First-principles data

1. CsCu2VBr8 in #12: r²SCAN+rVV10 μ_Cu -0.36 μ_B, μ_V 1.53 μ_B
2. FrAm(SO4)2 in P-1: r2SCAN meta-GGA μ_Am 5.45 μ_B
3. Ba5MgAg2 in #140: r2SCAN meta-GGA μ_Mg 0.19 μ_B
4. Rb3U3NpS8 in #166: r²SCAN+rVV10 μ_U 2.38 μ_B, μ_Np 3.58 μ_B
5. C10H14CuO4 in #14: r²SCAN+rVV10 μ_Cu 0.64 μ_B
6. MnFe3Ga2 in #15: r2SCAN meta-GGA μ_Mn 3.12 μ_B
7. YNi4Cd in F-43m: r2SCAN meta-GGA μ_Y -0.05 μ_B, μ_Ni 0.21 μ_B
8. Cs3K2UO6 in #12: r2SCAN meta-GGA μ_U 0.05 μ_B
9. LiPbMnCl6 in P-31c: r²SCAN+U μ_Pb -0.03 μ_B, μ_Mn 4.07 μ_B, μ_Cl -0.05 μ_B
10. NiPd9Pt2 in P4/mmm: r2SCAN meta-GGA μ_Ni 1.15 μ_B, μ_Pt 0.39 μ_B
11. Rb2NiNp3O12 in #166: r2SCAN meta-GGA μ_Ni 1.59 μ_B
12. InTaVO6 in C2/c: r²SCAN+U μ_V 0.79 μ_B
13. Co3Rh3Pt2 in #47: r2SCAN meta-GGA μ_Pt 0.32 μ_B
14. YMnFe4 in #216: r2SCAN meta-GGA μ_Y -0.34 μ_B, μ_Mn 3.93 μ_B, μ_Fe 2.67 μ_B
15. Ba4GaSi3 in #25: r2SCAN meta-GGA μ_Ga 0.05 μ_B
16. YSc2Ni in Pnma: r2SCAN meta-GGA μ_Y 0.07 μ_B, μ_Sc 0.10 μ_B, μ_Ni 0.09 μ_B